Computed values

compound  case  functional  remark  result
hydroxylated monoclinic HfO2(-111), with 2.3 terminal OH and 2.3 bridging OH per nm²  N atom (in C10H31N5Ta; bonded to H, 2 C and Ta; donating an H bond to O) of reacted Ta(NMe2)5 (turned into C10H31N5Ta (with H from the slab, on Hf and O)), coverage 0.76 per nm²  HSE06 ΔSCF on r2SCAN+rVV10 geometries  not checked against measurements; other products may be lower  core-level N 1s binding-energy shift (relative to N bonded to 2 C and Ta in gaseous Ta(NMe2)5, the mean over its unlike such atoms) 1.77 eV
dried amorphous SiO2 surface with strained, exposed Si and a free OH density of 1.4 nm⁻²  N atom (in C2H6N; bonded to 2 C, and to Si of the surface) of reacted ZrCp(NMe2)3 (split into C9H17N2Zr (on O) and C2H6N (on Si)), surface coverage 0.69 nm⁻²  r2SCAN ΔSCF on r2SCAN+rVV10 geometries  not checked against measurements; one small patch, and a learned potential made the glass; the surface is metastable, as it has a lower form; other products may be lower  N 1s binding energy shift with respect to N bound to 2 C and one Zr in gas-phase CpZr(NMe2)3 1.27 eV; initial-state part of the N 1s shift (relative to N bonded to 2 C and Zr in gaseous ZrCp(NMe2)3) 1.23 eV; final-state (screening) part of the N 1s shift (relative to N bonded to 2 C and Zr in gaseous ZrCp(NMe2)3) 0.04 eV